First-principles data

Within DD-r²SCANH with spin-orbit coupling, ordered GaSe0.5S0.5 in P-3m1, #164 is found to have an energy by which the lowest direct gap exceeds the band gap with the DD-r2SCANH functional of 0.15 eV.
Within DD-r²SCANH with spin-orbit coupling, HfGeO4 in I41/amd is found to have an energy by which the lowest direct gap exceeds the band gap with the DD-r2SCANH functional of 0.00 eV.
Within DD-r²SCANH with spin-orbit coupling, spinel ZnGa2O4 in Fd-3m is found to have an energy by which the lowest direct gap exceeds the band gap with the DD-r2SCANH functional of 0.19 eV.
huntite-type yttrium gallium borate was studied in DD-r²SCANH with spin-orbit coupling, where its energy by which the lowest direct gap exceeds the band gap with the DD-r2SCANH functional equals 0.28 eV.
gallium antimonate in P21/c, #14 was studied in DD-r²SCANH with spin-orbit coupling, where its energy by which the lowest direct gap exceeds the band gap with the DD-r2SCANH functional equals 0.00 eV.
SnGeO4 in I-4 was studied in DD-r²SCANH with spin-orbit coupling, where its energy by which the lowest direct gap exceeds the band gap with the DD-r2SCANH functional equals 0.15 eV.
Within DD-r²SCANH with spin-orbit coupling, TaNbO5 in Pnma, #62 is found to have an energy by which the lowest direct gap exceeds the band gap with the DD-r2SCANH functional of 0.00 eV.
Within DD-r²SCANH with spin-orbit coupling, Cu2BeSiS4 in I-42m, #121 is found to have an energy by which the lowest direct gap exceeds the band gap with the DD-r2SCANH functional of 0.16 eV.